compound, space group, case, theory, remark, result
monoclinic WMoTe4, "P2_1/m, #11", "neutral Mo vacancy, cell size N_atoms = 24", r²SCAN, -, N(E) within ~0.4 eV of EF 0.398 states/eV per atom
VWN2, P-6m2, -, SCAN, -, N(E) within ~0.4 eV of EF 0.450 states/eV per atom
orthorhombic CoRh2CuAl8, "Cmmm, #65", -, PBE, -, N(E) within ~0.4 eV of EF 0.414 states/eV per atom
CsCl-type MgPd, Pm-3m, "neutral Pd vacancy, 32-atom cell", r²SCAN, -, N(E) within ~0.4 eV of EF 0.348 states/eV per atom
orthorhombic NiCu2, "Fmmm, #69", -, PBE, -, N(E) within ~0.4 eV of EF 0.717 states/eV per atom
rhombohedral PdAu, "R-3m, #166", biaxially strained by +1% in the (0001) plane ({111} in cubic notation), r²SCAN, doubtful, N(E) within ~0.4 eV of EF 0.610 states/eV per atom
monoclinic VMoC, "Cm, #8", "Nb-for-vanadium substitution, doped with 12.5% niobium and biaxially strained by +1% in the (11-20) plane", PBE, -, N(E) within ~0.4 eV of EF 0.505 states/eV per atom
hexagonal Ge5C, "P-62m, #189", "As-for-C substitution, 25% As-doped", r²SCAN, doubtful, N(E) within ~0.4 eV of EF 0.167 states/eV per atom
HfTi4N5, C2/m, "neutral Ti vacancy (site 1 of 2), 30-atom cell", PBE, -, N(E) within ~0.4 eV of EF 0.315 states/eV per atom
orthorhombic BaGe5, "Imma, #74", "As-for-Ge substitution (site 1 of 3), 5% As-doped", PBEsol, -, N(E) within ~0.4 eV of EF 0.297 states/eV per atom
monoclinic Nb4AsP3, "C2, #5", -, PBE, -, N(E) within ~0.4 eV of EF 0.277 states/eV per atom; ΔH_mix relative to NbP (I41md) and NbAs (I41md) 11.23 meV per atom
NbWO4, P-6m2, under +1.5% of biaxial strain in the (0001) plane, r²SCAN, doubtful, N(E) within ~0.4 eV of EF 0.323 states/eV per atom
RuB2-type OsB2, -, "C-for-B substitution, 1-in-16 replacement", PBE, -, N(E) within ~0.4 eV of EF 0.256 states/eV per atom
monoclinic Li7ZnSi4, "Cm, #8", middle pair, PBEsol, -, N(E) within ~0.4 eV of EF 0.204 states/eV per atom
LiPd2Sn, Fm-3m, "Zn substituting for Li, 1 in 8", r²SCAN, -, N(E) within ~0.4 eV of EF 0.377 states/eV per atom
B11 TiAg, -, "In-for-Ag substitution, 12.5% In-doped", LDA, -, N(E) within ~0.4 eV of EF 0.620 states/eV per atom